Simulation summary

Task: estimate the DFT-PBE result for WTiO₄ (space group Cmmm) (-3% uniaxial deformation along [100]).
Answer: density of electronic states g(E) within roughly 0.2 eV on either side of the Fermi level 0.630 states/eV per atom, strain energy 15.89 meV/atom and uniaxial stress (tension positive) -14.97 GPa

Q: What does DFT-PBE give for ZrMoC (space group P31m)?
A: The density of electronic states g(E) within roughly 0.2 eV on either side of the Fermi level is 0.615 states/eV per atom.

Task: estimate the PW91 result for TiFe (space group Pm-3m) (at 4 GPa) (remark: doubtful).
Answer: density of electronic states g(E) within roughly 0.2 eV on either side of the Fermi level 0.302 states/eV per atom

Q: What does DFT (LDA) give for PtNi3 (space group Pmmm) (+0.8% uniaxial strain along [010])?
A: The density of electronic states g(E) within roughly 0.2 eV on either side of the Fermi level is 1.680 states/eV per atom, the spin polarisation in the vicinity of the Fermi level is -63.18 % and the maximum local spin moment is 0.667 μB.

Task: estimate the PW91 result for TiFeO₃ (space group Cmcm).
Answer: density of electronic states g(E) within roughly 0.2 eV on either side of the Fermi level 0.401 states/eV per atom, spin polarisation in the vicinity of the Fermi level -99.68 % and maximum local spin moment 3.607 μB
In experiments on TiFeO3 (R-3), the ordered moment is 4 μB (for Fe, approximate, neutron diffraction).

Q: What does LDA (VWN) give for MnPtNi2 (space group Cmmm) (remark: not the ground state)?
A: The density of electronic states g(E) within roughly 0.2 eV on either side of the Fermi level is 1.069 states/eV per atom, the mean magnitude of the group velocity on the Fermi surface is 2.816 10⁵ m/s, the spin polarisation in the vicinity of the Fermi level is 2.87 % and the maximum local spin moment is 3.321 μB.

Task: estimate the DFT-r2SCAN result for Ag₂CuSn (space group P3m1).
Answer: density of electronic states g(E) within roughly 0.2 eV on either side of the Fermi level 0.300 states/eV per atom

Task: estimate the RPBE result for LiTi₃S₆ (space group P3̄m1) (lattice parameters set to LiMo₃S₆ values).
Answer: density of electronic states g(E) within roughly 0.2 eV on either side of the Fermi level 0.312 states/eV per atom

Q: What does DFT-PBE give for CoFe (space group Amm2) (-1% uniaxial strain along [001])?
A: The density of electronic states g(E) within roughly 0.2 eV on either side of the Fermi level is 0.888 states/eV per atom, the spin polarisation in the vicinity of the Fermi level is -63.53 %, the maximum local spin moment is 2.682 μB, the strain energy is 1.007 meV/atom and the uniaxial stress (tension positive) is -2.452 GPa.
Experimentally, unstrained CoFe (CuZn type, Pm-3m) has an ordered moment of 3 μB (for Fe, ordered state).

Task: estimate the DFT-r2SCAN result for ZrAl3-type Pd3Tl (space group I4/mmm) (remark: doubtful).
Answer: density of electronic states g(E) within roughly 0.2 eV on either side of the Fermi level 0.265 states/eV per atom

Q: What does DFT-PBEsol give for Ni₃Sb (space group Pm3̄m)?
A: The density of electronic states g(E) within roughly 0.2 eV on either side of the Fermi level is 0.875 states/eV per atom and the mean magnitude of the group velocity on the Fermi surface is 2.666 10⁵ m/s.

Task: estimate the DFT-PBE result for SnHgSe₂ (space group R3̄m).
Answer: density of electronic states g(E) within roughly 0.2 eV on either side of the Fermi level 0.372 states/eV per atom and mean magnitude of the group velocity on the Fermi surface 6.323 10⁵ m/s

Q: What does r2SCAN+rVV10 give for Ge2Sb2S5 (space group P-3m1) (on the lattice of Ge2Ga2S5) (remark: doubtful)?
A: The density of electronic states g(E) within roughly 0.2 eV on either side of the Fermi level is 0.040 states/eV per atom.

Q: What does DFT-PBE give for ScRuP (space group P6̄2m) (remark: doubtful)?
A: The density of electronic states g(E) within roughly 0.2 eV on either side of the Fermi level is 0.320 states/eV per atom.

Task: estimate the PBE+D3(BJ) result for Ag3Cu3AlSn (space group Pm).
Answer: density of electronic states g(E) within roughly 0.2 eV on either side of the Fermi level 0.286 states/eV per atom

Q: What does DFT-PBEsol give for HfTiSiGe (space group Pmmm)?
A: The density of electronic states g(E) within roughly 0.2 eV on either side of the Fermi level is 0.527 states/eV per atom.